Calculated properties

Formula & Case & Theory & Remark & Thermodynamic threshold (T = 0 K) [eV] \\
\hline
gas-phase ion-pair formation e⁻ + ScCl3(PMe3) → ScCl3⁻ + PMe3⁺ + e⁻ & - & r²SCAN-D4//ωB97X-D3(BJ) & not checked against measurements & 7.28 \\
gas-phase dissociative electron attachment e⁻ + GeMe2(OMe)2 → GeMe2(OMe) + OCH3⁻ & - & CCSD(T)//ωB97X-D3(BJ) & not checked against measurements & 2.65 \\
the gas-phase dissociative ionization e⁻ + MgCpPh → MgPh + Cp⁺ + 2 e⁻ & - & ωB97M-V//ωB97X-D3(BJ) & not checked against measurements & 11.97 \\
gas-phase dissociative ionization e⁻ + GeMe3(NSi2H6) → GeMe3⁺ + NSi2H6 + 2 e⁻ & - & CCSD(T)//ωB97X-D3(BJ) & not checked against measurements & 10.65 \\
gas-phase dissociative electron attachment e⁻ + ScCl2(NEt2) → ScCl2⁻ + NEt2 & - & ωB97M-V//ωB97X-D3(BJ) & not checked against measurements; unsure, as CCSD(T) disagrees & 2.24 \\
the gas-phase dissociative ionization e⁻ + Fe(CO)3(PH3) → Fe(CO)3⁺ + PH3 + 2 e⁻ & - & CCSD(T)//ωB97X-D3(BJ) & not checked against measurements; a large triples correction; a ground state's spin is unsure; spin-contaminated & 8.54 \\
gas-phase dissociative ionization e⁻ + Pd(OH)(hfac) → Pd(hfac) + OH⁺ + 2 e⁻ & hfac: hexafluoroacetylacetonato & B2GP-PLYP-D3(BJ)//ωB97X-D3(BJ) & not checked against measurements & 15.23 \\
gas-phase dissociative electron attachment e⁻ + TiCl3(dmae) → TiCl3⁻ + dmae & dmae: 2-dimethylaminoethoxo & r²SCAN-D4//ωB97X-D3(BJ) & not checked against measurements & 2.50 \\
gas-phase dissociative ionization e⁻ + Sn(tBu)(NMe2) → Sn(tBu) + NMe2⁺ (rearranged) + 2 e⁻ & - & ωB97M-V//ωB97X-D3(BJ) & not checked against measurements & 8.38 \\
gas-phase dissociative electron attachment e⁻ + SnMe2(NMe2) → SnMe2⁻ + NMe2 & - & CCSD(T)//ωB97X-D3(BJ) & not checked against measurements & 0.86 \\
gas-phase dissociative ionization e⁻ + GeMe3(NiPr2) → GeMe2(NiPr2) + CH3⁺ + 2 e⁻ & - & ωB97M-V//ωB97X-D3(BJ) & not checked against measurements & 13.02 \\
gas-phase dissociative ionization e⁻ + NEtMe2 → NMe2⁺ (rearranged) + C2H5 + 2 e⁻ & parent molecule: ethyldimethylamine & PBE0-D3(BJ)//ωB97X-D3(BJ) & - & 8.99 \\
the gas-phase dissociative electron attachment e⁻ + AlMe2(acac) → AlMe2 + acac⁻ & acac: acetylacetonato & CCSD(T)//ωB97X-D3(BJ) & not checked against measurements & 3.20 \\
gas-phase dissociative ionization e⁻ + CoFCl(tmeda) → CoCl(tmeda)⁺ + F + 2 e⁻ & tmeda: tetramethylethylenediamine & ωB97M-V//ωB97X-D3(BJ) & not checked against measurements & 10.64 \\
electron-impact ion-pair formation from gas-phase WCl$_5$(NiPr$_2$) yielding WCl$_5$⁻ and rearranged NiPr$_2$⁺ & - & B2GP-PLYP-D3(BJ)//ωB97X-D3(BJ) & not checked against measurements & 3.68 \\
gas-phase dissociative ionization e⁻ + WO(NMe2) → WO + NMe2⁺ (rearranged) + 2 e⁻ & - & r²SCAN-D4//ωB97X-D3(BJ) & not checked against measurements; a ground state's spin is unsure & 9.86 \\
gas-phase dissociative ionization e⁻ + Pt(CO)3(NMe3) → Pt(CO)2(NMe3)⁺ + CO + 2 e⁻ & - & r²SCAN-D4//ωB97X-D3(BJ) & not checked against measurements & 8.21 \\
gas-phase dissociative ionization e⁻ + MoO2(NH2)(iPr-amd) → MoO2(NH2) + iPr-amd⁺ (rearranged) + 2 e⁻ & iPr-amd: N,N'-diisopropylacetamidinato & B2GP-PLYP-D3(BJ)//ωB97X-D3(BJ) & not checked against measurements & 9.57 \\
gas-phase dissociative ionization e⁻ + NiH(iPr-amd) → NiH + iPr-amd⁺ (rearranged) + 2 e⁻ & iPr-amd: N,N'-diisopropylacetamidinato & B2GP-PLYP-D3(BJ)//ωB97X-D3(BJ) & not checked against measurements; spin-contaminated & 8.94 \\
the gas-phase dissociative electron attachment e⁻ + Ni(CO)(PH3) → Ni(PH3)⁻ (as loosely held pieces) + CO & - & r²SCAN-D4//ωB97X-D3(BJ) & not checked against measurements; the double hybrid and the other functionals disagree; another form is lower in this method & 2.47 \\
gas-phase dissociative ionization e⁻ + Co(CO)(NO)(CNMe) → Co(NO)(CNMe)⁺ + CO + 2 e⁻ & CNMe: methyl isocyanide & CCSD(T)//ωB97X-D3(BJ) & not checked against measurements; some of this molecule's thresholds have a large triples correction; a ground state's spin is unsure & 7.80 \\
dissociative electron attachment to gas-phase Cr(CO)$_5$(PF$_3$) producing Cr(CO)$_4$(PF$_3$)⁻ and CO & - & B2GP-PLYP-D3(BJ)//ωB97X-D3(BJ) & not checked against measurements; spin-contaminated & -0.24 \\
Cl⁻ production by DEA to gas-phase TiCl$_4$(OH$_2$) with TiCl$_3$(OH$_2$) as the neutral fragment & - & CCSD(T)//ωB97X-D3(BJ) & not checked against measurements; some of this molecule's thresholds have a large triples correction & -0.19 \\
gas-phase dissociative ionization e⁻ + Rh(NMe2)3 → Rh(NMe2)2 + NMe2⁺ (rearranged) + 2 e⁻ & - & r²SCAN-D4//ωB97X-D3(BJ) & not checked against measurements & 8.54 \\
gas-phase ion-pair formation e⁻ + PMe2(OiPr) → PMe(OiPr)⁺ + CH3⁻ + e⁻ & - & CCSD(T)//ωB97X-D3(BJ) & not checked against measurements & 9.87 \\
the gas-phase dissociative electron attachment e⁻ + LaCl3(PMe3) → LaCl3⁻ + PMe3 & - & B2GP-PLYP-D3(BJ)//ωB97X-D3(BJ) & not checked against measurements & -0.03 \\
gas-phase dissociative electron attachment e⁻ + TeMe(OSiMe3) → TeMe + OSiMe3⁻ & - & r²SCAN-D4//ωB97X-D3(BJ) & not checked against measurements & -0.19 \\
gas-phase dissociative ionization e⁻ + Ir(iPr-amd)(C2H4) → Ir(C2H4) + iPr-amd⁺ (rearranged) + 2 e⁻ & iPr-amd: N,N'-diisopropylacetamidinato & B2GP-PLYP-D3(BJ)//ωB97X-D3(BJ) & not checked against measurements & 9.36 \\
gas-phase ion-pair formation e⁻ + SiCl3(NHtBu) → SiCl3⁻ + NHtBu⁺ (rearranged) + e⁻ & - & CCSD(T)//ωB97X-D3(BJ) & not checked against measurements & 6.67 \\
gas-phase ion-pair formation e⁻ + Pt(OH)(acac) → Pt(acac)⁺ + OH⁻ + e⁻ & acac: acetylacetonato & ωB97M-V//ωB97X-D3(BJ) & not checked against measurements & 8.90 \\
the gas-phase ion-pair formation e⁻ + Pd(OH)(dmap) → Pd(dmap)⁺ + OH⁻ + e⁻ & dmap: 1-dimethylamino-2-propoxo & ωB97M-V//ωB97X-D3(BJ) & not checked against measurements & 7.97 \\
gas-phase dissociative ionization e⁻ + Cr(CO)4(SMe2) → Cr(CO)3(SMe2) + CO⁺ + 2 e⁻ & - & ωB97M-V//ωB97X-D3(BJ) & not checked against measurements & 15.80 \\